At the r2SCAN level, Y$_2$PdPtGa$_4$ in Amm2 shows a CIELAB lightness L* of 77, an a* of 2, a CIELAB b* of 4 and a C* of 4.
According to r2SCAN+U+rVV10 shifted to the HSE06 gap, KMgMnCl$_5$ in C2/c has a direct absorption edge (α = 1 μm⁻¹) of 5.91 eV, a computed excess of the optical onset over the energy gap of 0.18 eV, a direct absorption edge (α = 10 μm⁻¹) of 6.59 eV, a direct absorption coefficient at 589 nm of 0.00 per μm and a limiting efficiency of a 0.5-micrometre-thick solar cell based on the direct absorption spectrum of 0.0 %.
At the r2SCAN level, Cu7PSe6 in P213 shows an energy separation ΔE to the next valence band of 0.00 eV.
According to r2SCAN+rVV10, LaYNBr$_3$ in C2/m has a first-neighbor distance r(Y–N) of 2.23 Å, a first-neighbor distance r(La–N) of 2.43 Å, a first-neighbor distance r(Y–Br) of 2.92 Å and a first-neighbor distance r(La–Br) of 3.03 Å.
According to r2SCAN+rVV10, SrAgPaS4 in Imma has an Ag-site V$_{zz}$ of -5.10 ×10²¹ V/m², an Ag-site field-gradient asymmetry parameter of 0.76, a Sr-site V$_{zz}$ of -4.28 ×10²¹ V/m², a Sr-site field-gradient asymmetry parameter of 0.43, a magnitude of the Sr quadrupole coupling constant of 31.6 MHz and a highest ν$_{NQR}$(Sr) of 5.18 MHz.
At the r2SCAN+U level, MgMnV(PO$_4$)$_2$F$_2$ in P1 shows a Mg-site V$_{zz}$ of -1.29 ×10²¹ V/m², a Mg-site field-gradient asymmetry parameter of 0.25, a magnitude of the Mg quadrupole coupling constant of 6.22 MHz, a highest ν$_{NQR}$(Mg) of 1.84 MHz, a Mn-site V$_{zz}$ of 4.94 ×10²¹ V/m² and a Mn-site field-gradient asymmetry parameter of 0.56.
According to r2SCAN+rVV10, C4H5AgN4S2 in P-1 has a first-neighbor distance r(N–H) of 1.03 Å, a first-neighbor distance r(C–H) of 1.08 Å, a first-neighbor distance r(C–N) of 1.18 Å, a first-neighbor distance r(C–S) of 1.63 Å and a first-neighbor distance r(Ag–N) of 2.33 Å.
According to r2SCAN, Zr$_6$AlSb$_2$ in P$\bar{6}$2m has an unscreened plasma frequency of 2.02 eV, a root-mean-square Fermi velocity of 3.42 ×10⁵ m/s, a ρ$_0$ × λ of 42.1 ×10⁻¹⁶ Ω m², a min. plasma freq. of 1.39 eV, a maximum plasma energy ħω_p of 2.88 eV and a ρ$_{0λ}$ along the best axis of 21.1 ×10⁻¹⁶ Ω m².